First-principles data

Q: What does PBE0-D3(BJ)/SMD//B3LYP-D4 give for cleavage of the Si–O bond by the oxygen atom of NH2OH in a Si(OH)2F-OSi(OH)3 cluster representing SiO2 in water (3 additional explicit water molecules, 1 M etchant, associative mechanism) (remark: this method missed its lab check)?
A: The activation free energy at 25 °C (largest rise from the reactants or any earlier minimum) is 79.4 kJ mol⁻¹ and the log10 of the Eyring rate constant per bond (s⁻¹) at 25 °C and 1 M etchant is -1.1.